First-principles data

When quartz (SiO$_2$) (space group P3$_1$21) (-1.5% biaxial strain parallel to (0001)) is calculated with GGA-PBE, the cell length a is 4.947 Å, the lattice parameter c is 5.539 Å, the density ρ is 2.550 g/cm³, the nearest-neighbor distance averaged over all atoms is 1.635 Å, the distance from oxygen to the closest atom in its first coordination shell is 1.635 Å and the longest O–neighbour distance in the first coordination sphere is 1.639 Å. Experiment gives unstrained SiO2 (quartz, P3121) a = 4.9, c = 5.39 Å. Experiment gives unstrained SiO2 (β-quartz (low-temperature form, trigonal), P3121) a density of 2.65 g/cm³ (293 K).
When Rb$_2$SBr$_3$I$_3$ (space group R3m) is calculated with LDA, the atomic volume is 32.1 Å³ per atom.
When Ti$_2$NiZn (space group P4/mmm) is calculated with MACE-MPA-0 (machine-learned potential), the softest optical mode frequency at q = 0 (negative if unstable) is 72.13 cm-1.
When YTiO$_2$S (space group P4/mmm) is calculated with MACE-MPA-0 (machine-learned potential), the bulk modulus is 131 GPa.
We ran CHGNet 0.3.0 (machine-learned potential) on WMo$_2$ (space group Fmmm) (+2% biaxial strain parallel to (100)) and found that its strain-induced change in total energy is 10.67 meV atom⁻¹ and its average in-plane stress (σ$_{xx}$ + σ$_{yy}$)/2 (tensile > 0) is 4.847 GPa.
When NbSF2 (space group P4/mmm) is calculated with GGA-PBE (remark: doubtful: it includes the strain energy of another functional's geometry), the heat of formation is -2.07 eV/atom.
When Al$_3$As$_2$Sb (space group P3m1) (+1.5% biaxial strain parallel to (10$\bar{1}$0)) is calculated with GGA-PBEsol, the atomic volume is 25.4 Å³ per atom.
We ran GGA-PBE on In$_3$Ga$_4$AlP$_8$ (space group Pm) and found that its CBM effective mass is 0.09 mₑ.